Calculated properties

At the r2SCAN level, the Co-Mn pair (Co on Cu's site and Mn on Cu's site) in Cu (Fm-3m, no. 225) (108 sites, pair separation 4.38 Å, site-to-site distance 4.37 Å, 2 host atoms adjacent to both, ferromagnetic (parallel) spins) (remark: not checked against measurements; a lower filling of the d orbitals may be missing) shows an energy of another magnetic state above this one, with antiparallel moments of 0.020 eV.